At the r2SCAN+rVV10 level, bilayer CoNiTe₄ (remark: this method failed a lab check: work of separation) shows an interfacial work of separation of 0.707 J m⁻².
According to r2SCAN+rVV10, P-6m2 MoP(0001) on P6/mmm YCo5(0001) has a separation work of 4.89 J m⁻², a shortest nearest-neighbour distance across the interface of 2.34 Å and a contact potential of -0.254 eV.
At the r2SCAN+rVV10 level, F-43m LiZnP(110) on P4mm BaTiO3(110) shows a separation work of 1.20 J m⁻², a shortest nearest-neighbour distance across the interface of 1.93 Å and a dipole-induced potential shift at the interface of 0.663 eV.
According to r2SCAN+rVV10, tetragonal SrHCl(001) on a cubic BaSnO₃(100) substrate, lattice match 2 has a separation work of 0.356 J m⁻², a shortest nearest-neighbour distance across the interface of 2.80 Å and a dipole-induced potential shift at the interface of -0.116 eV.
At the r2SCAN+rVV10 level, cubic TiIr₃(111) on a cubic ZrRh₃(111) substrate shows a separation work of 5.65 J m⁻², a shortest nearest-neighbour distance across the interface of 2.70 Å and a contact potential of 0.498 eV.
According to r2SCAN+rVV10, cubic TaC(100) on a tetragonal TiAl(001) substrate has a separation work of 4.12 J m⁻², a shortest nearest-neighbour distance across the interface of 2.12 Å and a contact potential of -1.04 eV.
At the r2SCAN+rVV10 level, Cmcm CaAg(010) on Fm-3m Mg2Sn(111) (remark: this method failed a lab check: work of separation) shows a separation work of 1.10 J m⁻².
At the r2SCAN+rVV10 level, cubic Na(100) on a cubic HfRu(110) substrate shows a separation work of 1.31 J m⁻², a shortest nearest-neighbour distance across the interface of 2.94 Å and a contact potential of -1.78 eV.
At the r2SCAN+rVV10 level, cubic AuZn(110) on a tetragonal CoPt(100) substrate, lattice match 3 shows a separation work of 3.22 J m⁻², a shortest nearest-neighbour distance across the interface of 2.48 Å and a contact potential of 0.188 eV.
According to r2SCAN+rVV10, cubic YNiSb(110) on an orthorhombic MoO₃(100) substrate has a separation work of 1.87 J m⁻², a shortest nearest-neighbour distance across the interface of 1.96 Å and a dipole-induced potential shift at the interface of -2.68 eV.
According to r2SCAN+rVV10, orthorhombic MoP₂(010) on a rhombohedral BaTiF₆(112̄0) substrate (remark: this method failed a lab check: work of separation) has a separation work of 0.217 J m⁻².
According to r2SCAN+rVV10, tetragonal TaNi₂(001) on a tetragonal CuInS₂(110) substrate (remark: this method failed a lab check: work of separation) has a separation work of 2.29 J m⁻².
At the r2SCAN+rVV10 level, TiSi₂(111) [Fddd] on a W(100) [Im3̄m] substrate, lattice match 3 shows a separation work of 5.14 J m⁻², a shortest nearest-neighbour distance across the interface of 2.36 Å and a contact potential of 0.229 eV.
According to r2SCAN+rVV10, tetragonal TbVO₄(100) on a tetragonal ZrO₂(101) substrate has a separation work of 1.33 J m⁻², a shortest nearest-neighbour distance across the interface of 2.11 Å and a dipole-induced potential shift at the interface of 0.458 eV.
According to r2SCAN+rVV10, F-43m BN(110) on F-43m CdSe(110) has a separation work of 0.329 J m⁻², a shortest nearest-neighbour distance across the interface of 2.37 Å and a dipole-induced potential shift at the interface of 0.555 eV.
According to r2SCAN+rVV10, Im-3m Li(110) on P-6m2 TaN(11-20), fit 2 has a separation work of 2.35 J m⁻², a shortest nearest-neighbour distance across the interface of 1.91 Å and a contact potential of -1.45 eV.